First-principles data

Formula; System; Functional; Remark; E_B(Hf 4f7/2) − E_B(substrate Hf 4f7/2) [eV]; Initial-state term of ΔE_B(Hf 4f7/2) relative to the substrate line [eV]; Final-state term of ΔE_B(Hf 4f7/2) relative to the substrate peak [eV]
hydroxylated monoclinic HfO2(-111), with 2.3 terminal OH and 2.3 bridging OH per nm²; "Hf atom (in C6H17HfN2O; bonded to 2 N and O, and to 2 O of the surface) of the adsorbed product of the step O-Hf(NEtMe)3* + H2O → O-Hf(NEtMe)2(OH)* + HNEtMe (earlier: Hf(NEtMe)4 binds at O-H and loses NEtMe as HNEtMe), coverage 0.76 per nm²"; r2SCAN ΔSCF on r2SCAN+rVV10 geometries; "its lab check passed, but had no case like this; the product may have lower forms; less sure for a transition metal in a compound"; -0.52; -0.65; 0.13